DFT results

Within PBEsol, O2Ru (P42/mnm) (uniaxially strained by -0.5% along [110]) is found to have a resistivity ρ at 300 K of 38.1 uOhm cm. Experiment gives unstrained O2Ru (P42/mnm) a resistivity of 35 μΩ cm.
Within PBEsol, cubic NZr (uniaxially strained by +1.5% along [110], zero transverse strain) is found to have a resistivity ρ at 300 K of 12.2 uOhm cm. When unstrained NZr (cubic (A1), Fm-3m) is measured, the resistivity is 13.6 μΩ cm.